DFT results

Formula & Symmetry & System & Theory & Remark & Result & measured \\
\hline
α-cristobalite GeO2 & P41212 & (001) surface, 7.3 Å film & DFT (PBEsol) & doubtful: it includes the strain energy of another functional's geometry & surface energy 1.53 J/m2 & - \\
rutile HfO₂(100) slab & P4₂/mnm & 7.3-Å-thick slab & HSE06@PBE & - & calculated band gap 5.65 eV & bulk HfO2 (phase not stated): band gap 5.9 eV \\
SnPbPBr & P2/m & - & DFT (PBE) & - & volume 29.1 Å³/atom & - \\
tetragonal Fe₂Ni(110) slab & I4/mmm & 7.0-Å-thick slab & DFT (PBE) & - & surface energy 2.34 J/m2 & - \\